Calculations on a surface Hf atom (bonded to 5 O, and to 2 O of the adsorbate; 0.9 Å below the adsorbate-free surface's top heavy atom; one of 2 alike) beside reacted O3 (split into O2 (on Hf) and O (on Hf and O)) on clean (001) face of HfO2 in the monoclinic phase (areal coverage of 0.95 per square nanometer) with r2SCAN+rVV10 (remark: the surface is metastable, as it has a lower form; other products may be lower) yield a length of the shortest hafnium–oxygen bond of 2.02 angstrom, a maximum bond distance r_max(Hf–O) of 2.22 angstrom, a smallest r(Hf–O) to the adsorbed species of 2.30 angstrom and a longest Hf–O bond length to the adsorbate of 2.67 angstrom.